Calculated properties

Calculations on CdSnCuO₃ (No. 99) with PBE+D3(BJ) (remark: doubtful) yield a density of states within about 0.4 eV of the Fermi energy of 0.249 states/eV per atom. Calculations on HfWGeSiO8 (P-1) with DFT-PBE (remark: doubtful) yield a density of states within about 0.4 eV of the Fermi energy of 0.218 states/eV per atom. With DFT-PBE, we obtain for HfRu2IrO8 (C2/m) (+2.4% uniaxial strain along [100]) a density of states within about 0.4 eV of the Fermi energy of 0.657 states/eV per atom, a ΔE vs. the undeformed cell of 2.203 meV/atom and a σ_uniaxial (tensile > 0) of 2.737 GPa. Calculations on Mo3ReS5Se3 (P3m1) with GFN1-xTB (tight binding) (remark: doubtful: it relaxed to a cell whose proportions differ from the given one's by over 8%) yield a density of states within about 0.4 eV of the Fermi energy of 0.300 states/eV per atom. With DFT (LDA), we obtain for MnVNP (No. 9) (-1.6% biaxial strain in the (001) plane) (remark: doubtful: the average over energy may be far from the value at the Fermi level itself, and can even change the other way) a density of states within about 0.4 eV of the Fermi energy of 0.743 states/eV per atom. With DFT (r2SCAN), we obtain for HfNb₃O₈ (No. 71) (+3.6% biaxial strain in the (010) plane) a density of states within about 0.4 eV of the Fermi energy of 0.424 states/eV per atom, a ΔE vs. the undeformed cell of 48.53 meV/atom and an average in-plane stress (tensile positive) of 17.11 GPa. With DFT (r2SCAN), we obtain for NbTiSi₄ (No. 12) (-0.75% biaxial strain in the (001) plane) a density of states within about 0.4 eV of the Fermi energy of 0.361 states/eV per atom, a ΔE vs. the undeformed cell of 1.417 meV/atom and an average in-plane stress (tensile positive) of -1.974 GPa. With PBE+D4, we obtain for CaCuO2 (P4/mmm) a density of states within about 0.4 eV of the Fermi energy of 0.186 states/eV per atom. With DFT-PBE, we obtain for Ti₂CrN₃ (No. 15) a density of states within about 0.4 eV of the Fermi energy of 0.462 states/eV per atom, a degree of spin polarisation around E_F of 8.57 % and a largest single-site spin moment (m_max) of 2.408 μB. With SCAN, we obtain for Mn₂Pt₂GaBi (No. 160) (no spin) a density of states within about 0.4 eV of the Fermi energy of 1.633 states/eV per atom. With r²SCAN+D3(BJ), we obtain for Mo₃VSe₈ (No. 25) a density of states within about 0.4 eV of the Fermi energy of 0.266 states/eV per atom. Calculations on CoNi₃Si₈ (No. 47) (+2% biaxial strain in the (001) plane) with vdW-DF2 yield a density of states within about 0.4 eV of the Fermi energy of 0.235 states/eV per atom. Calculations on HfZrNbN₃ (No. 156) (+1.2% biaxial strain in the (10-10) plane) with DFT-PBE yield a density of states within about 0.4 eV of the Fermi energy of 0.392 states/eV per atom, a ΔE vs. the undeformed cell of 4.540 meV/atom and an average in-plane stress (tensile positive) of 5.245 GPa. With DFT (r2SCAN), we obtain for Li₂Mn₃GaO₈ (No. 166) (at 16 GPa) a density of states within about 0.4 eV of the Fermi energy of 0.166 states/eV per atom, a degree of spin polarisation around E_F of -95.53 % and a largest single-site spin moment (m_max) of 2.518 μB. Calculations on Li₄MoFe₃P₄ (No. 38) (-3% biaxial strain in the (100) plane, other dimensions held) with DFT (LDA) yield a density of states within about 0.4 eV of the Fermi energy of 0.600 states/eV per atom, a degree of spin polarisation around E_F of -19.30 % and a largest single-site spin moment (m_max) of 0.823 μB. With MS2, we obtain for TiV₃O₈ (No. 12) (+0.75% shear strain between [100] and [010]) a density of states within about 0.4 eV of the Fermi energy of 0.234 states/eV per atom, a degree of spin polarisation around E_F of 98.67 % and a largest single-site spin moment (m_max) of 0.994 μB. With DFT (r2SCAN), we obtain for W5N6 (P63/mcm) a density of states within about 0.4 eV of the Fermi energy of 0.122 states/eV per atom. With PW91, we obtain for Hf4CN2 (Cmme) (at 10 GPa) a density of states within about 0.4 eV of the Fermi energy of 0.467 states/eV per atom. With DFT (r2SCAN), we obtain for LiPb (No. 59) a density of states within about 0.4 eV of the Fermi energy of 0.352 states/eV per atom. With PW91, we obtain for Ti₂TaC₂Si (No. 186) a density of states within about 0.4 eV of the Fermi energy of 0.308 states/eV per atom. With DFT (LDA), we obtain for Ti₄Co₇Ge₃Si₃ (No. 160) (-3% biaxial strain in the (0001) plane) (remark: doubtful: the average over energy may be far from the value at the Fermi level itself, and can even change the other way) a density of states within about 0.4 eV of the Fermi energy of 0.722 states/eV per atom. Calculations on GaTaC₂ (No. 156) (on the lattice of GaVC2) with revPBE yield a density of states within about 0.4 eV of the Fermi energy of 0.295 states/eV per atom. With PBE+D3(BJ), we obtain for W3ReS4Se4 (P3m1) (+2% biaxial strain in the (0001) plane) a density of states within about 0.4 eV of the Fermi energy of 0.256 states/eV per atom, a ΔE vs. the undeformed cell of 8.675 meV/atom and an average in-plane stress (tensile positive) of 3.692 GPa. Calculations on covellite CuS (No. 194) (+1.2% uniaxial strain along [0001]) with DFT-PBE yield a density of states within about 0.4 eV of the Fermi energy of 0.322 states/eV per atom, a ΔE vs. the undeformed cell of 1.059 meV/atom and a σ_uniaxial (tensile > 0) of 1.719 GPa.